First-principles data

Q: What does PBEsol give for trigonal ordered GaP₀.₅As₀.₅ (space group P3m1, no. 156) (ε_biax = +3% in the (0001) plane)?
A: The strain-induced change in total energy is 19.76 meV per atom and the average in-plane stress (tensile positive) is 4.835 GPa.